1. Tl₄CsBrF₄ (Cmmm): HSE06 hybrid DFT calculated band gap 3.6 eV
2. OsFeBiKO₆ (R3): r2SCAN meta-GGA largest atomic moment 3.70 μB, magnetisation 0.00 T
3. VFe₃O₆ (R3̄): r²SCAN+U largest atomic moment 3.89 μB, magnetisation 0.34 T, lead of parallel spins over the best other order -218 meV per magnetic atom
4. Pt2SnSi (P21/m): r2SCAN meta-GGA density 12.59 g/cm³, energy above competing phases 50 meV/atom, cohesive energy 5.42 eV/atom, states at Fermi level 0.34 per eV per atom